DFT results

Co2MnNiB2 (space group Fmm2, no. 42)
functional: r²SCAN
lowest zone-center optical phonon frequency (negative if imaginary): 144.1 cm^-1

rutile GeO2 (space group P42/mnm)
functional: r²SCAN
lowest zone-center optical phonon frequency (negative if imaginary): 166.1 cm^-1